{"formula": "monoclinic Ca6SrZn2", "sg": "C2/m", "xc": "DFT (r2SCAN)", "⟨V_Bader⟩(Sr) [Å3]": 27.3, "⟨V_Bader⟩(Ca) [Å3]": 26.9, "⟨V_Bader⟩(Zn) [Å3]": 66.8}
{"formula": "orthorhombic BaNa3Sb3Sr2", "sg": "Amm2", "xc": "r2SCAN+rVV10", "calculated minimum direct band gap with spin-orbit coupling [eV]": 1.23}
{"formula": "monoclinic BaCl8PuTl2", "sg": "P2/m", "xc": "r2SCAN+rVV10", "distance between the nearest plutonium and chlorine atoms [Å]": 2.70, "distance between the nearest barium and chlorine atoms [Å]": 3.07, "distance between the nearest thallium and chlorine atoms [Å]": 3.08}
{"formula": "tetragonal CoIr4V5", "sg": "P4/mmm", "xc": "DFT (r2SCAN)", "volume [Å³ per atom]": 13}
{"formula": "MoRu5Ga4", "sg": "P4/mmm", "xc": "DFT (r2SCAN)", "volume [Å³ per atom]": 14}
{"formula": "monoclinic CaSrTe4Y2", "sg": "P2/m", "xc": "r2SCAN+rVV10", "absolute value of the nuclear quadrupole coupling constant of calcium [MHz]": 0.073, "highest Ca NQR frequency [MHz]": 0.015}
{"formula": "tetragonal NbPd3Ti4", "sg": "P4/mmm", "xc": "DFT (r2SCAN)", "distance between the nearest titanium and palladium atoms [Å]": 2.72, "distance between the nearest titanium and niobium atoms [Å]": 2.79}
{"formula": "monoclinic NaVO(PO4) (sodium vanadium oxyphosphate)", "sg": "P21/c", "xc": "hybrid DFT (HSE06)", "maximum absolute local magnetic moment on V (atomic-sphere integration) [μB]": 0.73}